Simulation summary

GGA-PBE predicts that rock-salt AgI has a calculated band-gap energy of 0.72 eV. In experiments on AgI (wurtzite, P63mc), the band gap is 2.8 eV (300 K).